Q: What does r2SCAN+rVV10 give for KNaPt(CN)4·3H2O in Cc?
A: The first-order pressure coefficient of the electronic gap is -231 meV/GPa, the calculated band gap volume deformation potential is 5.92 eV, the calculated direct band gap deformation potential ∂E_g,dir/∂ln V is 5.91 eV and the incompressibility K is 25.7 GPa.

Q: What does r2SCAN meta-GGA give for ordered Hf0.5Zr0.5Ge2 in Amm2?
A: The Ge 4p orbital occupancy per atom is 2.7 and the germanium 4p band centre (filled states only, Fermi level at zero) is -3.97 eV.

Q: What does r2SCAN+rVV10 give for BiCaHf in P4/nmm?
A: The luminous transmittance of a 10 nm thick film is 42 %, the width of the energy range where the principal components of Re ε differ in sign is 0.29 eV and the average interband ε₂ between 800 and 2500 nm is 9.9.

Task: estimate the r2SCAN meta-GGA result for C3OSc8Se4 in R-3m.
Answer: average Sc Bader charge 1.71 e, average C Bader charge -2.25 e, average O Bader charge -1.53 e and average Se Bader charge -1.36 e